{"formula": "the reaction SiH4* → SiH3* + H* on Ni/Si-terminated NiSi(111) precovered with 1.7 CH2CHCH2 per nm²", "case": "1.16 nm² cell", "xc": "optB88-vdW//rev-vdW-DF2", "remark": "the same calculation in rev-vdW-DF2 missed its lab check on clean surfaces' barriers", "reverse activation barrier from the separately adsorbed products [eV]": 1.45, "energy of the transition state relative to the gas-phase reactant [eV]": -0.05}
{"formula": "HCOOH* → HCOO* + H* on Ru(10-15) precovered with 8.9 CO/nm²", "case": "supercell area of 1.35 nm²", "xc": "RPBE//rev-vdW-DF2", "remark": "the search may have missed a lower arrangement of the layer", "reverse activation barrier from the separately adsorbed products [eV]": 1.05, "energy of the transition state less that on the clean surface, both relative to the gas [eV]": 1.24}